Hg1 S1 Sn1 [P-1], Hg_Sn⁰, pure-element reservoirs, 36-atom supercell by PET-OMAD-S (machine-learned potential) => formation enthalpy 0.9 eV
Al1 In5 P1 Sb5 [P1], V_In⁰ (site 5 of 5), 36-atom host supercell by PBEsol+D3(BJ) => calculated ε(lowest unoccupied) − ε(highest occupied) 0.000 eV